Simulation summary

- α-cristobalite SiO₂(101) with single silanols (one OH per surface Si) at 4.9 per nm², reaction O-AlEt2* → O-Al(CH2CH2)* + C2H6 (hydrogen transfer between ligands; following O-H* + AlEt3 → O-AlEt2* + C2H6; the grafted Al is bonded to one O and one OH of the surface), 1.63 nm² cell: rev-vdW-DF2//r2SCAN+rVV10 (remark: not checked against measurements; a lower path may exist) activation energy 2.94 eV, reverse barrier from the adsorbed products 1.41 eV
- β-Si₃N₄(0001) surface with 6.0 NH₂/nm² and 6.0 NH/nm², reaction N-MoCl4* + NH3 + NH3 → N-MoCl3(NH2)* + NH3·HCl (co-reactant's ligand exchange; following N-H* + MoCl5 → N-MoCl4* + HCl; the grafted Mo is bonded to one N of the surface; one surface proton has also moved), 1.50 nm² cell: r2SCAN+rVV10 (remark: this method missed its lab check on barriers; the saddle may be that of another motion) activation barrier from the adsorbed state 0.97 eV, ETS relative to separated reactants -0.38 eV, reverse barrier from an intermediate 0.48 eV
- clean a-HfO₂ surface, reaction HfCl4 → HfCl3* + Cl*, 1.19 nm² cell: rev-vdW-DF2//r2SCAN+rVV10 (remark: r2SCAN+rVV10 missed its lab check on barriers; an unconfirmed saddle; one patch of a glass that a learned potential made; other bonds change too; the adsorbed molecule has a nearly broken bond) Ea from the adsorbed state 0.03 eV
- Si(110)-Cl surface, reaction PH3(g) + Cl* → PH2* + HCl(g) (exchange with a surface group; the two bonds swap partners) at a surface Si atom, 1.25 nm² cell: ωB97M-V//r2SCAN+rVV10 (remark: not checked against measurements; includes the strain of a crowded layer) activation barrier from the adsorbed state 3.46 eV, ETS relative to separated reactants 3.26 eV, reverse barrier from the adsorbed products 2.95 eV, overall activation energy, largest rise from any state to a later one, with desorption included 3.46 eV
- Cu₂O(100) with bridging OH at an areal density of 5.6/nm², standing in for copper's native oxide, reaction O-H* + Mo(NtBu)2(NMe2)2 → O-Mo(NtBu)2(NMe2)* + HNMe2 (Mo(NtBu)2(NMe2)2 = bis(tert-butylimido)bis(dimethylamido)molybdenum), 1.43 nm² cell: HSE06-D3(BJ)//r2SCAN+rVV10 (remark: r2SCAN+rVV10 missed its lab check on barriers) Ea from the adsorbed state 0.40 eV, ETS relative to the separated reactants -1.06 eV
- amorphous-state HfOF₂, ligand transfer F* + SiCl4 → Cl* + SiFCl3, which hands Cl to a top Hf atom (originally bonded to 6 F), 1.39 nm² cell: rev-vdW-DF2//r2SCAN+rVV10 (remark: r2SCAN+rVV10 missed its lab check on barriers; a higher saddle may lie on the way; one site of one small amorphous model) intrinsic activation energy (relative to the adsorbed reactant) 0.93 eV, transition state energy with respect to the separated reactants 0.51 eV, reverse barrier from the adsorbed products 0.94 eV, overall energy barrier, desorption included (largest energy rise from any state to any later state) 0.93 eV
- TiN(111) with a full monolayer of O at the next-layer N lattice sites and 1/3 ML H bonded to O, reaction pyridine → C5H4N* + H* (by C-H scission), 0.93 nm² cell: RPBE//r2SCAN+rVV10 (remark: r2SCAN+rVV10 missed its lab check on barriers; from a constrained structure, not a true saddle) Ea from the adsorbed state 3.97 eV, ETS relative to the separated reactants 3.90 eV
- hydrogen-terminated AlN(0001̄) surface, reaction Mg(C5H5)2(g) + H* → MgC5H5* + C5H6(g) (exchange with a surface group; the molecule's C atom bonds to the surface group's H atom, and the rest of the molecule stays on the surface) at a surface N atom, H on three top atoms in four, 1.00 nm² cell: ωB97M-V//r2SCAN+rVV10 (remark: not checked against measurements; crowded by its periodic images) reaction barrier starting from an intermediate, E_act 1.64 eV, ETS relative to separated reactants 0.56 eV, reverse barrier from an intermediate 0.59 eV
- InGaZnO₄ with an amorphous structure, reaction In-O + H2O → In-OH + H-O of one molecule with one In-O bond, at one 2.09 Å bond picked as typical, with the attacked In bonded to 5 O, and the leaving O to 1 Ga, 1 Zn and 1 In at angles of 102° and 137° to the bond: r2SCAN+rVV10 (remark: barely checked against measurements; a learned potential made the glass; other bonds change too; probably about 0.2 eV too low, to judge by coupled cluster on molecules; the search is unsure in glasses with a metal; includes the molecule's move from another atom, where it may react more easily; the attacked bond doesn't fully break) ΔE‡ relative to the molecule's lowest minimum beside the bond 1.49 eV
- InF₃(011̄2) surface, ligand transfer F* + AlCl(CH3)2 → CH3* + AlFCl(CH3), which hands CH3 to a top In atom (originally bonded to 6 F), 1.17 nm² cell: rev-vdW-DF2//r2SCAN+rVV10 (remark: r2SCAN+rVV10 missed its lab check on barriers) intrinsic activation energy (relative to the adsorbed reactant) 0.28 eV, transition state energy with respect to the separated reactants -1.67 eV, reverse barrier from the adsorbed products 0.38 eV, overall energy barrier, desorption included (largest energy rise from any state to any later state) 1.47 eV
- pristine Pt(111), reaction Mo(PhEt)2 → Mo(PhEt)* + PhEt* (Mo(PhEt)2 = bis(ethylbenzene)molybdenum), 1.07 nm² cell: rev-vdW-DF2//r2SCAN+rVV10 (remark: r2SCAN+rVV10 missed its lab check on barriers; crowded by its periodic images; from a constrained structure, not a true saddle; its electronic state is in doubt; the adsorbed molecule has a nearly broken bond) Ea from the adsorbed state 0.59 eV
- otherwise clean Si(001)-2×1 with one C atom in the nearest top site of the same kind that isn't bonded to the site, reaction Cl* + H* → HCl(g) (recombinative desorption) at the two atoms of one dimer (Si-Cl and Si-H), 2.36 nm² cell: r2SCAN+rVV10 (remark: this method missed its lab check on barriers; no saddle was found) activation energy 2.94 eV
- H-covered diamond(001)-2×1, reaction H(g) + H* → H2(g) (abstraction by a radical) at a surface C atom, 1.01 nm² cell: rev-vdW-DF2//r2SCAN+rVV10 (remark: r2SCAN+rVV10 missed its lab check on barriers) activation barrier from the adsorbed state 0.10 eV, ETS relative to separated reactants -0.01 eV, reverse barrier from the adsorbed products 0.18 eV, overall activation energy, largest rise from any state to a later one, with desorption included 0.10 eV
- pristine MgO(100) surface, reaction SiMe3(NMe2) → SiMe3* + NMe2* (dissociative adsorption), 1.41 nm² cell: r2SCAN+rVV10 (remark: this method missed its lab check on barriers; the saddle covers only part of the step) activation barrier from the adsorbed state 1.31 eV, ETS relative to separated reactants 0.44 eV, reverse barrier from an intermediate 0.26 eV, overall energy barrier (largest rise from any state to a later one) 1.31 eV
- otherwise H-saturated Si(110), reaction Si2H6(g) → SiH3* + SiH3* (dissociative adsorption; SiH3 goes to the Ge atom and SiH3 to the Si atom) at two bonded surface atoms (bare Si and bare Ge), 1.25 nm² cell: RPBE//r2SCAN+rVV10 (remark: r2SCAN+rVV10 missed its lab check on barriers) activation barrier from the adsorbed state 0.62 eV, ETS relative to separated reactants 0.85 eV, backward reaction barrier 1.98 eV, overall energy barrier (largest rise from any state to a later one) 0.85 eV
- clean Ge(001)-(2×1) surface, reaction GeH4(g) → GeH3* + H* (dissociative adsorption; GeH3 goes to the Ge atom and H to the Ga atom) at the two atoms of one dimer (bare Ge and bare Ga), 2.56 nm² cell: RPBE//r2SCAN+rVV10 (remark: r2SCAN+rVV10 missed its lab check on barriers; a lower path may exist) activation barrier from the adsorbed state 0.80 eV, ETS relative to separated reactants 0.92 eV, backward reaction barrier 1.41 eV, overall energy barrier (largest rise from any state to a later one) 0.92 eV
- OH-terminated amorphous Al₂O₃ (7.2 OH nm⁻²), reaction OH* + pyrrole → NC4H4* + H2O, 1.11 nm² cell: rev-vdW-DF2//r2SCAN+rVV10 (remark: r2SCAN+rVV10 missed its lab check on barriers; includes a surface proton's move; one patch of a glass that a learned potential made; other bonds change too; the slab has a lower form) Ea from the adsorbed state 1.07 eV
- amorphous Si2N2O, reaction Si-O + NH3 → Si-NH2 + H-O of one molecule with one Si-O bond, at one 1.61 Å bond picked as typical, with the attacked Si bonded to 1 O and 3 N, and the leaving O to 2 Si at an angle of 163° to the bond: PBE0-D3(BJ) on r2SCAN+rVV10 geometries (remark: barely checked against measurements; a learned potential made the glass; other bonds change too; probably about 0.2 eV too low, to judge by coupled cluster on molecules; the highest of 2 saddles; includes the molecule's move from another atom, where it may react more easily; a higher saddle may lie on the way) ΔE‡ relative to the molecule's lowest minimum beside the bond 3.70 eV
- OH-terminated amorphous TiO₂ (4.1 OH nm⁻²), reaction C4H10O3P* + H2O → BuPO3H2 + OH* at a full inhibitor layer of butylphosphonic acid (bound by BuPO3H2 + OH* → PC4H10O3* + H2O; 3.4 per nm²), 1.46 nm² cell: ωB97M-V//r2SCAN+rVV10 (remark: r2SCAN+rVV10 missed its lab check on layers' densities and losses; an unconfirmed saddle; one patch of a glass that a learned potential made; the products lie above the transition state; the saddle covers only an earlier part of the step; the saddle covers only part of the step; the top comes before the co-reactant splits) Ea from the adsorbed state 0.69 eV, ETS relative to the separated reactants 0.10 eV
- pristine Co(0001), reaction Ta(NMe2)5 → C10H29N5Ta* + H* (by C-H scission; Ta(NMe2)5 = pentakis(dimethylamido)tantalum), 0.84 nm² cell: r2SCAN+rVV10 (remark: this method missed its lab check on barriers; crowded by its periodic images) Ea from the adsorbed state 0.35 eV, ETS relative to the separated reactants -1.06 eV
- pseudomorphic Si₀.₇₅Ge₀.₂₅(001)-2×1 on the Si lattice (−1.0% strain), with co-adsorbed H on sites surrounding the reaction site, reaction SiH2Cl2(g) → SiH2Cl* + Cl* (dissociative adsorption) at the two atoms of one dimer (bare Ge and bare Ge), 2.36 nm² cell: r2SCAN+rVV10 (remark: this method missed its lab check on barriers; one random arrangement of the alloy) activation barrier from the adsorbed state 0.32 eV, ETS relative to separated reactants -0.09 eV, backward reaction barrier 1.55 eV, overall energy barrier (largest rise from any state to a later one) 0.32 eV
- hydroxylated monoclinic ZrO2(-111), with 4.5 bridging OH per nm², reaction MoOF4 → MoOF3* + F*, 1.33 nm² cell: r2SCAN+rVV10 (remark: this method missed its lab check on barriers; includes a rearrangement of the surface) Ea from the adsorbed state 1.44 eV
- bare Cu(111), reaction PhPO3H2 → C6H6O3P* + H* (by C-H scission; PhPO3H2 = phenylphosphonic acid), 0.88 nm² cell: r2SCAN+rVV10 (remark: this method missed its lab check on barriers) Ea from the adsorbed state 1.66 eV, ETS relative to the separated reactants 0.22 eV
- pristine Ru(0001) surface, reaction AlMe2* → AlMe* + Me* (further dissociation; following AlMe3 → AlMe2* + Me*; the grafted Al is bonded to three Ru of the surface), 1.01 nm² cell: rev-vdW-DF2//r2SCAN+rVV10 (remark: not checked against measurements; a higher saddle may lie on the way; a ligand had already left the adsorbed group, unlike in the equation; the starting fragment isn't quite the equation's; the surface rearranged as it relaxed) activation energy 0.90 eV
- GaN(101̄0) surface without adsorbates, reaction Mg (adatom) + Ga (top layer) → Mg (top layer) + Ga (adatom) (an adatom's exchange into the top layer), 1.32 nm² cell: HSE06-D3(BJ)//r2SCAN+rVV10 (remark: not checked against measurements) activation energy 0.72 eV, backward reaction barrier 1.76 eV
- clean Ge₀.₈₇₅Sn₀.₁₂₅(001)-(2×1) at the in-plane lattice constant of Ge (−1.9% strain), reaction Si2H6(g) → Si2H5* + H* (dissociative adsorption) at the two atoms of one dimer (bare Ge and bare Ge), 2.56 nm² cell: rev-vdW-DF2//r2SCAN+rVV10 (remark: r2SCAN+rVV10 missed its lab check on barriers; one random arrangement of the alloy) activation barrier from the adsorbed state 0.61 eV, ETS relative to separated reactants 0.16 eV, backward reaction barrier 1.49 eV, overall energy barrier (largest rise from any state to a later one) 0.61 eV
- hydrogen-terminated GaN(0001) surface, reaction SiH2(g) + H* → SiH3* (insertion in a surface bond) at a surface Ga atom, H on three top atoms in four, 1.05 nm² cell: r2SCAN+rVV10 (remark: not checked against measurements) activation barrier from the adsorbed state 0.43 eV, backward reaction barrier 1.53 eV
- HfAl₂O₅ with an amorphous structure, reaction Al-O + NH3 → Al-NH2 + H-O of one molecule with one Al-O bond, at one 1.8 Å bond picked for a low transition state, with the attacked Al bonded to 4 O, and the leaving O to 3 Al at angles of 120° and 131° to the bond: PBE0-D3(BJ) on r2SCAN+rVV10 geometries (remark: barely checked against measurements; a learned potential made the glass; other bonds change too; probably about 0.2 eV too low, to judge by coupled cluster on molecules; the search is unsure in glasses with a metal; includes the molecule's move from another atom, where it may react more easily) ΔE‡ relative to the molecule's lowest minimum beside the bond 0.35 eV
- bare W(110), reaction HfCp(OMe)3 → Hf(C5H5)(OMe)2* + OMe* (HfCp(OMe)3 = (cyclopentadienyl)trimethoxohafnium), 1.13 nm² cell: optB88-vdW//r2SCAN+rVV10 (remark: r2SCAN+rVV10 missed its lab check on barriers) Ea from the adsorbed state 0.55 eV, ETS relative to the separated reactants -2.82 eV
- Ge(100) (2×1) reconstructed surface with every dimer atom capped by one H, reaction SiH4 → SiH3* + H*, 1.28 nm² cell: optB88-vdW//r2SCAN+rVV10 (remark: r2SCAN+rVV10 missed its lab check on barriers) Ea from the adsorbed state 1.66 eV, ETS relative to the separated reactants 1.40 eV
- hydrogen-terminated In₀.₂₅Ga₀.₇₅N(0001) surface, reaction Mg(C5H5)2(g) + H* → MgC5H5* + C5H6(g) (exchange with a surface group; the molecule's C atom bonds to the surface group's H atom, and the rest of the molecule stays on the surface) at a surface Ga atom, H on three top atoms in four, 1.11 nm² cell: ωB97M-V//r2SCAN+rVV10 (remark: not checked against measurements; one random arrangement of the alloy) reaction barrier starting from an intermediate, E_act 1.73 eV, ETS relative to separated reactants 0.49 eV, reverse barrier from an intermediate 0.48 eV, overall activation energy, largest rise from any state to a later one, with desorption included 1.78 eV
- disordered RuO₂ adlayer on Ru(0001) with surface OH coverage of 3.8 per nm² (model of native RuOx on Ru), reaction BuSH → SBu* + H* (by S-H scission; BuSH = butanethiol), 1.57 nm² cell: optB88-vdW//r2SCAN+rVV10 (remark: r2SCAN+rVV10 missed its lab check on barriers; its electronic state is in doubt; one patch of a glass that a learned potential made) Ea from the adsorbed state 0.36 eV, ETS relative to the separated reactants -1.30 eV